First-principles data

Sn substituting for Al at the Σ3 (112)[1-10] symmetric tilt grain boundary in CsCl-type RhAl, most stable site, one solute atom per 0.87 nm² / r²SCAN / shortest Sn-Rh distance from the solute 2.64 Å / shortest Sn-Al distance from the solute 3.08 Å / Bader charge of the Sn solute 0.66 e / Voronoi volume of the Sn solute 15.0 Å³